Computed values

Formula, Space group, Case, Theory, Remark, Result
Cs2AgNbS4, "P-1, no. 2", "cadmium-on-silver substitution (Cd_Ag), 1 in 4", DFT (PBEsol), doubtful: it relaxed to a cell whose proportions differ from the given one's by over 8%, substitution energy 0.86 eV
Ca3PCl3, Pm-3m, -, PET-OMAD-S (machine-learned potential), -, bulk modulus 44 GPa